Calculations on Pd$_2$AuCu$_4$ (Cmcm, #63) with DFT (r2SCAN) (remark: doubtful: the cell and its end members may not have kept one structure) yield an energy of mixing from Au3Cu4 and Pd3Cu4 in the I4/mmm structure of -31.20 meV/atom.